Calculated properties

At the LDA level, a Ge-on-Mg substitution (Ge(Mg)) in MgVO3 in Cmcm (1 of 8 replaced) (remark: doubtful: it includes the strain energy of another functional's geometry) shows an energy of substitution of 3.89 eV.
At the r2SCAN level, a Co-on-Si substitution (Co(Si)) in Ir3Si in I4/mcm (1 of 8 replaced) shows an energy of substitution of 2.58 eV.
At the SCAN+rVV10 level, a neutral Te vacancy (site 1 of 3) in PdTa2Te6 in C2/m (27-atom cell) shows a DOS within ~0.4 eV of EF of 0.376 states/eV per atom.
At the mBEEF level, a Ca-on-Mg substitution (Ca(Mg)) in Rb2MgMnF6 in Fm-3m (1 of 4 replaced) shows a total magnetization of the cell of 20 μB and a maximum site-projected spin moment of 4.653 μB.
At the r2SCAN+rVV10 level, Nb2Fe3Co in P63/mmc shows a DOS within ~0.4 eV of EF of 1.024 states/eV per atom, a spin polarization near the Fermi level of 11.69 % and a maximum site-projected spin moment of 2.637 μB.
According to r2SCAN, a neutral Sb monovacancy (V(Sb)) in Ga3As2Sb in P-4m2 (24-atom supercell) has a mean radial shift ⟨Δr⟩ of the defect's first neighbours (negative if inward) of -0.223 angstrom and a greatest distance moved by any host atom of 0.952 angstrom.
At the r2SCAN level, a Nb-on-Hf substitution (Nb(Hf)) in CaHfIr in P4/nmm (1 of 8 replaced) shows an energy of substitution of 0.71 eV.
According to PBEsol, Ta2Rh3 in Fdd2 has a calculated bandgap of 0.00 eV.
At the r2SCAN+rVV10 level, a Sc2Rh4ZnSn(10-10) slab in R-3m (5.1 Å thick film) shows a work function φ of 3.97 eV.
According to r2SCAN, a Ti5In(010) slab in Amm2 (5.9 Å thick film) (remark: doubtful: the cells may differ in a second way, such as a distortion that only some of them made, so their differences needn't come from the stated change) has a specific surface energy of 1.61 J/m2.
At the HSE06 level, Ba2Pd4Sn3Bi in P-4m2 shows a DOS within ~0.4 eV of EF of 0.392 states/eV per atom.
According to PBEsol, BaSr2CaSb2O in I4mm has a bulk modulus B0 of 38 GPa.
At the r2SCAN level, Cu2HgSnS4 in I-42m shows an enthalpy of formation of -0.39 eV per atom.
At the HSE06 level, a VO(100) slab in P4/nmm (7.0 Å thick film) (remark: doubtful: it includes the strain energy of another functional's geometry) shows a specific surface energy of 0.87 J/m2.
At the r2SCAN level, Ge substituting for In (site 2 of 3) in CoIn6 in P4/mmm (1 in 24) shows an a of 4.423 angstrom, a lattice constant c of 8.165 angstrom, a mean dopant–neighbour distance over the 12 closest atoms of 3.266 angstrom and a relative variation of the volume per atom of -1.228 %.
According to HSEsol, a Sc2Pd2Ge3(110) slab in Cmcm (7.8 Å thick film) has a calculated bandgap of 0.00 eV.